We ran PET-OMat-S (machine-learned potential) on monoclinic ordered Ba$_{0.5}$Sr$_{0.5}$SnTe$_2$ [P2/m, no. 10] (remark: without LO-TO splitting) and found that its ω$_{max}$(Γ) is 122 1/cm.
When hexagonal VSe [P6$_3$/mmc, no. 194] (-1% uniaxial deformation along [0001]) is calculated with r2SCAN (remark: not the ground state; without LO-TO splitting), the ω$_{max}$(Γ) is 258 1/cm.
When Cs2HgGeSe4 [I-42m] is calculated with PBEsol (remark: without LO-TO splitting), the ω$_{max}$(Γ) is 263 1/cm.
We ran MACE-MPA-0 (machine-learned potential) on rhombohedral Hf$_2$CrMn$_3$ [R-3m, no. 166] (+0.75% uniaxial deformation along [1-100]) (remark: without LO-TO splitting) and found that its ω$_{max}$(Γ) is 339 1/cm.
When orthorhombic Ba$_2$SrMgS$_4$ [Cmmm, no. 65] is calculated with PBEsol (remark: without LO-TO splitting), the ω$_{max}$(Γ) is 277 1/cm.
When trigonal Sn$_3$SSe$_5$ [P3m1, no. 156] (fixed Pt$_3$SSe$_5$ cell) is calculated with r²SCAN+D3(BJ) (remark: without LO-TO splitting), the ω$_{max}$(Γ) is 337 1/cm.
We ran PET-OMAD-S (machine-learned potential) on LaYGa2In2 [P-3m1] (remark: without LO-TO splitting) and found that its ω$_{max}$(Γ) is 196 1/cm.
When rhombohedral PtN$_2$O$_2$ [R-3m, no. 166] (biaxial ε$_∥$ = +4.5%, (0001) plane) is calculated with r²SCAN+D3(BJ) (remark: without LO-TO splitting), the ω$_{max}$(Γ) is 2497 1/cm.
When tetragonal Ni$_2$AgGe [P4/mmm, no. 123] is calculated with N12 (remark: doubtful: it relaxed to a cell whose proportions differ from the given one's by over 8%; without LO-TO splitting), the ω$_{max}$(Γ) is 267 1/cm.
We ran GAM on rhombohedral Ga$_5$AlP$_2$As$_4$ [R3, no. 146] (remark: without LO-TO splitting) and found that its ω$_{max}$(Γ) is 377 1/cm.
We ran r2SCAN on triclinic Pd$_3$Nb$_2$O$_8$ [P-1, no. 2] (remark: without LO-TO splitting) and found that its ω$_{max}$(Γ) is 779 1/cm.
We ran PBEsol on CaGe [Cmcm] (-3% biaxial strain in the (001) plane) (remark: without LO-TO splitting) and found that its ω$_{max}$(Γ) is 241 1/cm.